Calculated properties

According to PBEsol, Mn3Pt (R-3m) has a total magnetic moment per atom of 0.40 Bohr magnetons per atom.

At the PBEsol level, NaBaLaI6 (P3) shows an average volume per atom of 36.7 Å³ per atom.

At the HSE06 level, Na2WO2F4 (C2/m) shows a computed minimum vertical band gap of 4.347 eV.

According to r2SCAN, TaRhAu2 (P4/mmm) (keeping the TaRhNi2 lattice) has a density of electronic states g(E) within roughly 0.2 eV on either side of the Fermi level of 1.061 states/eV per atom, a mean magnitude of the group velocity on the Fermi surface of 2.753 10⁵ m/s, a directionally averaged bare plasma frequency of 5.035 eV, an in-plane Drude plasma frequency of 5.058 eV, a Drude plasma frequency for light polarized along c of 4.990 eV and a direction-averaged ρλ of 7.592 10⁻¹⁶ Ω m².

According to PBEsol, Nb3TiCN2 (Imm2) has a density of electronic states g(E) within roughly 0.2 eV on either side of the Fermi level of 0.489 states/eV per atom, a Hill shear modulus of 150.0 GPa, a VRH Young's modulus of 379.7 GPa, a Poisson's ratio (Hill) of 0.266, a longitudinal acoustic velocity (polycrystalline average) of 7.947 km/s and a polycrystalline shear wave velocity of 4.488 km/s.

According to SevenNet-0+D3(BJ) (machine-learned potential), MgAl2GeO6 (R3) has an E_f of -2.68 eV/atom.

According to PET-OMAD-S (machine-learned potential), NaLiCs2S2 (C2/m) (remark: without LO-TO splitting) has a highest Γ-point phonon frequency of 554 cm-1.

At the PBEsol level, InAl4BSb6 (P3m1) shows an average volume per atom of 28.2 Å³ per atom.

According to PBEsol+DMFT, Ta3Ni (P4/mmm) has a max. long-lived d moment (PM state) of 0.065 μ_B, a maximum equal-time d-shell moment of 1.043 μ_B and a quasiparticle mass enhancement factor m*/mb of 1.054.

At the r2SCAN level, Zr6BSi2 (P-62m) shows an average volume per atom of 18.7 Å³ per atom.

According to r2SCAN, Hg2Zn2Se3Te (Cm) (remark: without LO-TO splitting) has a highest Γ-point phonon frequency of 210 cm-1.

According to PET-OMat-S (machine-learned potential), RbNbS3 (Cmc21) has an average volume per atom of 28.2 Å³ per atom.

At the HSE06 level, YRhCoP2 (I-4m2) (on the lattice of CaRhCoP2) shows a density of electronic states g(E) within roughly 0.2 eV on either side of the Fermi level of 0.206 states/eV per atom, a spin polarisation near the Fermi level of 16.73 % and a maximum local spin moment of 1.677 μ_B.

According to PBEsol, V6PtZn (Pm-3) (remark: doubtful) has an intrinsic resistivity at 300 K of 121.2 μΩ cm.

At the SCAN level, AgAuAl2O4 (P-6m2) (under 10 GPa) shows an average volume per atom of 10.4 Å³ per atom.

At the r²SCAN+rVV10 level, Zn3NCl2I (Pm) shows a frequency of the lowest Γ-point optical mode (negative values denote imaginary frequencies) of 55.95 cm-1.